According to DFT-LDA, La4PSbAs2 (No. 65) (remark: doubtful: it includes the strain energy of another functional's geometry) has a mixing enthalpy with respect to Cmmm La4PAs3 and Cmmm La4PSb3 of 6.556 meV/atom.